First-principles data

## RbI in Cmcm, No. 63
r2SCAN+rVV10 results
magnetic moment per atom: 0.00 Bohr magnetons per atom

## CdF2·H2O in C2
r2SCAN+rVV10 results
magnetic moment per atom: 0.00 Bohr magnetons per atom

## tau-boride Co₂₁Al₂B₆
DFT-r2SCAN results
magnetic moment per atom: 0.90 Bohr magnetons per atom

## Li6Nb5WOF35 in P1
optB86b-vdW results
magnetic moment per atom: 0.00 Bohr magnetons per atom

## Cs₇LaIr₆O₂₁ in P6₃/mmc, No. 194
DFT-PBEsol results
magnetic moment per atom: 0.00 Bohr magnetons per atom

## In₃AsSe₆ in P-1, No. 2
r2SCAN+rVV10 results
magnetic moment per atom: 0.00 Bohr magnetons per atom

## Ti₃VO₆ in R3, No. 146
SCAN results
magnetic moment per atom: 0.10 Bohr magnetons per atom

## ScZn₃As₃ in P6₃mc, No. 186
DFT-r2SCAN results
magnetic moment per atom: 0.00 Bohr magnetons per atom

## NaAg3Ti4O12 in Im-3
DFT-r2SCAN results
magnetic moment per atom: 0.00 Bohr magnetons per atom

## ThMgAl₄₄Si₁₄ in P2, No. 3
DFT-r2SCAN results
magnetic moment per atom: 0.00 Bohr magnetons per atom

## TiTa₂Au in P4/nmm, No. 129
DFT-r2SCAN results
magnetic moment per atom: 0.00 Bohr magnetons per atom

## Dy₂CF₂ in P-3m1, No. 164
r2SCAN+rVV10 results
remark: 4f moments left out
magnetic moment per atom: 0.00 Bohr magnetons per atom

## Ta₂AlC in P-3m1, No. 164
DFT-r2SCAN results
magnetic moment per atom: 0.10 Bohr magnetons per atom

## ReN₂H in P6₃mc, No. 186
r2SCAN+rVV10 results
magnetic moment per atom: 0.00 Bohr magnetons per atom

## Ti3NbC2N2 in R-3m
DFT-PBEsol results
magnetic moment per atom: 0.00 Bohr magnetons per atom

## ordered Ge₀.₇₅Si₀.₂₅Nb₂Te₄ in P-1, No. 2
r2SCAN+rVV10 results
magnetic moment per atom: 0.00 Bohr magnetons per atom

## Y₅O₄ in P6₃/mmc, No. 194
DFT-r2SCAN results
magnetic moment per atom: 0.00 Bohr magnetons per atom

## TiMnSb in F-43m
DFT-r2SCAN results
magnetic moment per atom: 0.59 Bohr magnetons per atom

## chalcopyrite ZnGeAs₂
DFT-r2SCAN results
magnetic moment per atom: 0.00 Bohr magnetons per atom

## Zr₇WB₁₆ in P6/mmm, No. 191
DFT (LDA) results
magnetic moment per atom: 0.00 Bohr magnetons per atom

## Ni₃IrO₆ in R3, No. 146
DFT-r2SCAN results
magnetic moment per atom: 0.30 Bohr magnetons per atom

## Lu₂Al₂C₃ in R-3m, No. 166
DFT-r2SCAN results
magnetic moment per atom: 0.00 Bohr magnetons per atom

## Mg in P-6m2, No. 187
r2SCAN+rVV10 results
magnetic moment per atom: 0.00 Bohr magnetons per atom

## Mn₁₁AuSe₁₂ in C2/m, No. 12
r2SCANh results
magnetic moment per atom: 0.17 Bohr magnetons per atom

## Sc3Mn18Sn19 in P6/mmm
DFT-r2SCAN results
remark: the magnetic order is undecided
magnetic moment per atom: 0.00 Bohr magnetons per atom

## Ge₃TeO₉ in P2₁/c, No. 14
DFT-r2SCAN results
magnetic moment per atom: 0.00 Bohr magnetons per atom

## Ta₆Au₃N₂ in C2/m, No. 12
DFT-r2SCAN results
magnetic moment per atom: 0.00 Bohr magnetons per atom

## Ca₃PdAu₂Sn₃ in P-62m, No. 189
r2SCAN+rVV10 results
magnetic moment per atom: 0.00 Bohr magnetons per atom

## RbHfAsSe in Pmmn
DFT-r2SCAN results
magnetic moment per atom: 0.00 Bohr magnetons per atom

## CsRbGdLuO4 in Pmma
r2SCAN+rVV10 results
magnetic moment per atom: 0.00 Bohr magnetons per atom

## Sc2Se in Pnma
DFT-r2SCAN results
remark: the magnetic order is undecided
magnetic moment per atom: 0.09 Bohr magnetons per atom

## Ni₂SnSb in Pmma, No. 51
r2SCAN+rVV10 results
magnetic moment per atom: 0.00 Bohr magnetons per atom